Computed values

Within r2SCAN+SOC, the S_P defect (next to 2 Al and 2 In) in In₄Al₂N₃P₃ (#8) (substituted fraction x = 1/9) (remark: doubtful: it includes the strain energy of another functional's geometry) is found to have a substitution energy E_sub of -1.38 eV.

Within TM, the Liᵢ⁰ defect in BaSrAl₄O₈ (#44) (28 atoms per supercell, pure elements as reference) (remark: doubtful: it includes the strain energy of another functional's geometry) is found to have a ΔEf of 1.45 eV.

Within mBEEF, a neutral Ta vacancy in Li3TaO4 (C2/m) (48-atom cell, from the pure elements) (remark: doubtful: it includes the strain energy of another functional's geometry) is found to have a ΔEf of 16.09 eV.

Within r2SCAN, the V_Se⁰ defect (site 4 of 5) in MgZn₆Se₅Te₂ (#160) (42 atoms per supercell, pure elements as reference) is found to have a ΔEf of 3.80 eV.

Experiment gives bulk TiO2 (rutile, P42/mnm) a band gap of 3.0 eV (direct). Within HSE06, the (1 1 0) rutile TiO₂ surface (6.5 Å thick) is found to have a calculated E_gap of 3.94 eV.

Within GW (G0W0 from r2SCAN), Zn substituting for Mg in MgAl2O4 spinel (Fd-3m) (1 in 8) is found to have a calculated widest DOS gap near the Fermi level EF of 7.896 eV and a calculated HOMO-LUMO gap of 7.896 eV.

YFeCrSi₂ (#119) was studied in LDA, where its net magnetization equals 0.40 μB/atom.

Within PBEsol, Si substituting for Ga (5-fold site) in ScPdGa4 (P21/m) (1 in 16) is found to have a substitution energy E_sub of 0.22 eV.

The Pᵢ⁰ defect in KNa₂P (#59) (periodic cell with 32 atoms) was studied in HSE06, where its calculated widest DOS gap near the Fermi level EF equals 0.689 eV, its calculated HOMO-LUMO gap equals 0.689 eV, its net spin magnetisation per cell equals 1 Bohr magnetons and its largest local magnetic moment (spin contribution) equals 0.207 Bohr magnetons.

Within LDA, HfTiNi₂ (#11) is found to have a calculated E_gap of 0.00 eV.

A (0001) film of CoCu4 (about 10 Å thick ({111} on the underlying cubic axes), with Ru for the outermost Cu) was studied in MS-B86bl, where its net magnetization equals 0.42 μB/atom.

Within PBEsol, the (10-10) TiNbGe surface (#189) (17.8 Å thick) is found to have a γ_surf of 2.46 J/m².

Within MACE-MPA-0 (machine-learned potential), a neutral La vacancy (next to 7 Sn) in La4AlSn3 (Pmm2) (32-atom cell, from the pure elements) is found to have a ΔEf of 2.50 eV.

Within r2SCAN, Cd₃S₂Te (#43) is found to have a formation energy per atom of -0.72 eV per atom.

Mg substituting for Zn in RhPt3Zn4 (P4/mmm) (1 in 16) was studied in SOGGA, where its substitution energy E_sub equals -0.37 eV.

Within PBEsol, the (10-10) Sc₃RuCo₂Sn₃ surface (#189) (6.4 Å thick) is found to have a γ_surf of 1.72 J/m².